Calculations on α-Ge3N4 with r2SCAN yield an enthalpy of formation of -0.16 eV atom⁻¹. When Ge3N4 (phase not stated) is measured, the formation enthalpy is -15.7 kcal/mol (298 K).
With r²SCAN+rVV10, we obtain for the (100) surface of RuSbAs (space group P21/c) a workfunction of 4.65 eV.
With r²SCAN+rVV10, we obtain for Sc2SnTe (space group R-3m, rhombohedral) an atomic volume of 25.4 A^3/atom.
Calculations on TaNbC (space group P3m1, trigonal) (spin-orbit: if heavy) with the bands' velocities (r²SCAN, with PBEsol's spin-orbit correction) yield a ħω_p (r²SCAN) of 2.89 eV.
Calculations on Y2GeTe7 (space group Cmmm, orthorhombic) with optB86b-vdW yield a magnetic moment of 0.00 μB per atom.
With r2SCAN, we obtain for WFeGe (space group F-43m) an atomic volume of 14.6 A^3/atom.
Calculations on Pt2TiO6 (space group Pnn2) with r2SCAN yield a calculated density of 9.24 g/cm^3, a signed distance to the hull of all other phases (positive above) of 12 meV atom⁻¹ and a crystal binding energy relative to isolated atoms of 5.19 eV atom⁻¹.
With r2SCAN, we obtain for NaY2RuIrH12 (space group R3m, rhombohedral) an enthalpy of formation of -0.58 eV atom⁻¹.
With r2SCAN, we obtain for Fe2TaSi (space group Fm-3m, cubic) an atomic volume of 12.4 A^3/atom.
Calculations on RbB4N4 (space group P-3m1, trigonal) with r²SCAN+rVV10 yield a calculated density of 1.89 g/cm^3, a signed distance to the hull of all other phases (positive above) of 26 meV atom⁻¹, a crystal binding energy relative to isolated atoms of 6.25 eV atom⁻¹ and a D(EF) of 0.09 per eV per atom.
With vdW-DF3-opt2, we obtain for Na2Al2GeSb (space group P4mm, tetragonal) an enthalpy of formation of -0.19 eV atom⁻¹.
With r²SCANh, we obtain for KPaO3 (space group R-3c, rhombohedral) a high-frequency dielectric constant of 3.89, a min ω_opt(Γ) of 25 cm^-1 and a wavenumber of the highest vibrational mode at the Brillouin zone center with TO–LO splitting of 839 cm^-1.
Calculations on Li2HgSiTe4 (space group I-42m) with r²SCAN+rVV10 yield an elastic shear modulus of 12 GPa and a tensile modulus of 32 GPa.
With r²SCAN+rVV10, we obtain for TeSe2O6 (space group P21, monoclinic) an atomic volume of 14.7 A^3/atom.
Calculations on LiAlF4 (space group P21/c, monoclinic) with r²SCAN+rVV10 yield a lowest optical phonon frequency of 87 cm^-1, a wavenumber of the highest vibrational mode at the Brillouin zone center with TO–LO splitting of 823 cm^-1, a total width of the hyperbolic bands of 459 cm^-1 and a lowest IR-active phonon frequency of 250 cm^-1.
With r2SCAN, we obtain for the (0001) surface plane of β-Ca3N2 an E_surf of 0.86 J/m2.
Calculations on Cd2Se3S (space group Pm) with r²SCAN+rVV10 yield an elastic shear modulus of 17 GPa and a tensile modulus of 48 GPa.
With the Boltzmann equation for a metal (r²SCAN, scaled by Ziman's formula, with PBEsol's spin-orbit correction), we obtain for Hf2CN (space group Fd-3m, cubic) (spin-orbit: if heavy) a phonon-limited resistivity at 77 K from the Ziman formula (r2SCAN, including any spin-orbit correction) of 1.15 μΩ-cm.
With Boltzmann equation in the hybrid HSE06, we obtain for VSe (space group P63/mmc, hexagonal) (temperature: 300) (remark: without scattering by spins) an average lattice thermal conductivity at 300 K from the Boltzmann transport equation (HSE06) of 18.60 W/m-K, a HSE06-BTE phonon thermal conductivity at 300 K, minimised over all directions of 15.99 W/m-K and a highest-to-lowest directional ratio of lattice thermal conductivity κl at 300 K obtained by solving the BTE with HSE06 of 1.49.
With r2SCAN, we obtain for MgNiGe (space group P4/nmm, tetragonal) a bulk resistivity at room temperature of 16.8 μΩ-cm.
Calculations on CuPd4O5 (space group P42/m) with r²SCAN+U (remark: the magnetic order is undecided) yield a largest atom-resolved magnetic moment of 0.62 Bohr magnetons, a μ0M of 0.09 T, a magnitude of the spin polarization at the Fermi level of 52 % and a lowest energy among non-FM spin configurations, referenced to FM of -1 meV per magnetic atom.
Calculations on Ca2AgBi (space group Fm-3m, cubic) with r²SCAN+rVV10 yield a magnetic moment of 0.00 μB per atom.
With r²SCAN with the gap of HSE06, with independent particles, we obtain for HfSnO3 (space group R-3, rhombohedral) a thin-film extinction coefficient (k) at λ = 193 nm of 0.92 and a film refractive index at 193 nm of 2.20.
Calculations on double perovskite Sr2TiMoO6 (space group Fm-3m, cubic) with r²SCAN, from the optical spectrum yield an intraband plasma energy ħω_p of 2.45 eV.
Calculations on Sc3S4 (space group I4/mmm) with r²SCAN+rVV10, for its lowest face yield a γs of 0.68 J/m2 and a workfunction ϕ of 3.73 eV.
With HSE06, we obtain for Tl2GeTe3 (space group Pnma, orthorhombic) a calculated minimum direct band gap of 1.00 eV.
With r2SCAN, we obtain for LiPdAg6 (space group Fm-3m) an enthalpy of formation of -0.10 eV atom⁻¹.
With r2SCAN, we obtain for Ti2CN (space group R-3m, rhombohedral) an enthalpy of formation of -1.50 eV atom⁻¹.
Calculations on HfTi2B6 (space group P6/mmm) with phonons alone in r²SCAN, at 300 K yield an electron MFP at 300 K from r²SCAN of 37.9 nm.
Calculations on LuTe3 (space group Cmcm) with r2SCAN yield an enthalpy of formation of -0.91 eV atom⁻¹.
Calculations on InNbO3 (space group R3m, rhombohedral) with r²SCANh yield an enthalpy of formation of -2.29 eV atom⁻¹.
With r²SCAN+U, we obtain for FeTi6SbO16 (space group P2, monoclinic) a compression modulus of 225 GPa.